PbHgBeSe4 (space group Ama2) by r2SCAN → density of states within about 0.4 eV of the Fermi level 0.328 states/eV per atom, energy relative to the I-4 order 42.99 meV/atom
SnNb3Te6 (space group P6_322) by r2SCAN → density of states within about 0.4 eV of the Fermi level 0.469 states/eV per atom
Nb4Co3Ni3Cu2 (space group Pm), +1.6% biaxial strain in the (001) plane, other dimensions held by PBEsol → density of states within about 0.4 eV of the Fermi level 1.282 states/eV per atom, energy relative to the unstrained cell 10.42 meV/atom, mean in-plane stress, positive in tension 7.901 GPa
In4Al2N5P (space group P3m1) by LDA → density of states within about 0.4 eV of the Fermi level 0.084 states/eV per atom
Pd2V2GeSi (space group Pmc2_1) by PBEsol+SOC → density of states within about 0.4 eV of the Fermi level 0.860 states/eV per atom, largest spin moment on one atom 0.921 μB, largest orbital moment on one atom, in size 0.009 μB
Ni2Co2RuSi10 (space group R3m), under an applied pressure of 3 GPa by PBEsol → density of states within about 0.4 eV of the Fermi level 0.274 states/eV per atom
AgPt2Cr (space group P4/mmm) by BEEF-vdW → density of states within about 0.4 eV of the Fermi level 0.679 states/eV per atom, largest spin moment on one atom 2.533 μB
ZnAu6V (space group P4/mmm) by LDA → density of states within about 0.4 eV of the Fermi level 0.670 states/eV per atom, largest spin moment on one atom 2.285 μB
KPb3 (space group R-3m) by LDA (remark: doubtful) → density of states within about 0.4 eV of the Fermi level 0.522 states/eV per atom
TiN (space group P-6m2) by SCAN+rVV10 → density of states within about 0.4 eV of the Fermi level 0.414 states/eV per atom, spin polarisation near the Fermi level 38.50 %, largest spin moment on one atom 0.632 μB
Nb7C2N5 (space group Immm), Immm order with 29% unlike pairs by PBEsol → density of states within about 0.4 eV of the Fermi level 0.461 states/eV per atom, energy relative to the Immm order with 48% unlike pairs 7.622 meV/atom
PtCo4V2GeSi4 (space group I4mm) by PBEsol (remark: doubtful: the cells may be in different spin or electronic states, so their differences needn't come from the stated change) → density of states within about 0.4 eV of the Fermi level 0.705 states/eV per atom, spin polarisation near the Fermi level 6.14 %, largest spin moment on one atom 0.365 μB
CoPd4 (space group I4/m), no spin by r2SCAN → density of states within about 0.4 eV of the Fermi level 1.888 states/eV per atom
TaNiSr2O6 (space group Fm-3m), ferromagnetic by MS-PBEl → density of states within about 0.4 eV of the Fermi level 0.145 states/eV per atom, spin polarisation near the Fermi level 98.41 %, largest spin moment on one atom 1.029 μB
V2PdAuS4 (space group P312), +1% uniaxial strain along [0001] by MVS → density of states within about 0.4 eV of the Fermi level 0.485 states/eV per atom
Mn3Sr2Sb2O2 (space group I4/mmm), spin polarization neglected by MS-PBEl → density of states within about 0.4 eV of the Fermi level 0.965 states/eV per atom
CuCo4Se8 (space group F-43m), uniaxially strained by -1.2% along [001] by PBEsol → density of states within about 0.4 eV of the Fermi level 0.538 states/eV per atom, energy relative to the unstrained cell 0.486 meV/atom, uniaxial stress, positive in tension -0.737 GPa
MoNb2TiS8 (space group Imm2), under an applied pressure of 1 GPa by rev-vdW-DF2 → density of states within about 0.4 eV of the Fermi level 0.648 states/eV per atom
TiAg2K2S4 (space group C2) by r2SCAN → density of states within about 0.4 eV of the Fermi level 0.182 states/eV per atom, spin polarisation near the Fermi level 37.90 %, largest spin moment on one atom 0.211 μB, energy relative to the C222 order with 100% unlike pairs 112.6 meV/atom
AlWO4 (space group Pmmm) by vdW-DF2 → density of states within about 0.4 eV of the Fermi level 0.210 states/eV per atom
Hf3GeN2 (space group P6_3/mmc) by PBEsol → density of states within about 0.4 eV of the Fermi level 0.304 states/eV per atom
Fe4BaO7 (space group P6_3/m), uniaxially strained by +0.75% along [1-100] by PBEsol (remark: not the ground state) → density of states within about 0.4 eV of the Fermi level 0.706 states/eV per atom, spin polarisation near the Fermi level -57.23 %, largest spin moment on one atom 3.385 μB
CdGeTeO6 (space group P-31m), -1.5% biaxial strain in the (0001) plane by HSE06+D3(BJ) → density of states within about 0.4 eV of the Fermi level 0.409 states/eV per atom
Ga10NiLa2 (space group I4/mmm), (100) in-plane biaxial strain of +2% by PBEsol → density of states within about 0.4 eV of the Fermi level 0.284 states/eV per atom, mean in-plane stress, positive in tension 2.260 GPa
PtMn5 (space group Cmmm), +1.12% [001]/[100] shear strain by r2SCAN → density of states within about 0.4 eV of the Fermi level 0.795 states/eV per atom, largest spin moment on one atom 3.273 μB
PbFeGe (space group P4/mbm) by MS-PBEl → density of states within about 0.4 eV of the Fermi level 0.523 states/eV per atom, spin polarisation near the Fermi level -11.90 %, largest spin moment on one atom 2.501 μB
In4Al3P5Bi2 (space group R3m) by AM05 → density of states within about 0.4 eV of the Fermi level 0.334 states/eV per atom
C8H24Cl2AuN4O8 (space group P-1) by PBEsol → density of states within about 0.4 eV of the Fermi level 0.060 states/eV per atom
MgCu6Ge (space group Amm2) by MS-B86bl → density of states within about 0.4 eV of the Fermi level 0.285 states/eV per atom
Co4NbTi2Ge4 (space group Immm), (010) in-plane biaxial strain of -0.75% by r2SCAN → density of states within about 0.4 eV of the Fermi level 0.662 states/eV per atom, energy relative to the unstrained cell 1.758 meV/atom, mean in-plane stress, positive in tension -2.776 GPa
PtNbZr2S8 (space group Imm2) by rVV10 → density of states within about 0.4 eV of the Fermi level 0.418 states/eV per atom
Al5CoRh2W2 (space group P1), ordered Cm structure by r2SCAN+rVV10 → density of states within about 0.4 eV of the Fermi level 0.406 states/eV per atom